Calculated properties

* (100)-oriented YCo₂Si₂ surface (space group I4/mmm), thickness t = 9.6 Å: r²SCAN mean distance to the nearest neighbour 2.364 Å, distance between the film's outermost nuclei 7.978 Å, shortest distance between two atoms 2.174 Å
* Y2Fe3Al (space group R-3m), Hf substituting for Y, 1 in 8: r²SCAN density of states within about 0.4 eV of the Fermi level 0.895 states/eV per atom, spin polarisation near the Fermi level -37.43 %, net spin moment of the cell 18.14 μB, largest spin moment on one atom 2.165 μB
* RuTlOCl4, neutral Tl vacancy in a sheet, 28-atom cell: HSE06 density of states within about 0.4 eV of the Fermi level 0.295 states/eV per atom
* Ti₂Ru₃Ga (space group P3̄m1): rev-vdW-DF2 density of states within about 0.4 eV of the Fermi level 0.583 states/eV per atom
* Cr₂Pd₂AgAu₃ (space group Fmmm): SevenNet-l3i5 (machine-learned potential) shear modulus (Hill average) 38.60 GPa, Young's modulus (Hill average) 105.7 GPa, highest zone-centre vibration of the computed cell 193.7 cm⁻¹, energy of mixing from CrPdAu2 and CrPdAg2 in the P4/mmm structure -12.86 meV/atom, Poisson's ratio (Hill average) 0.369, longitudinal speed of sound in a polycrystal 3.848 km/s
* Mg₅MnS₆ (space group C2/m): GGA-PBEsol theoretical widest gap near the Fermi level 1.010 eV, theoretical gap between filled and empty levels 1.010 eV
* (100)-oriented Zr₂Co₂Al surface (space group P4/mbm), thickness t = 6.9 Å: HSE06 theoretical band gap 0.00 eV
* La₂Pd₃NiGa₂ (space group P3m1), neutral Pdᵢ, 32 atoms/cell: GGA-PBEsol (remark: doubtful: a label or description may not fit the structure that was computed) density of states within about 0.4 eV of the Fermi level 0.592 states/eV per atom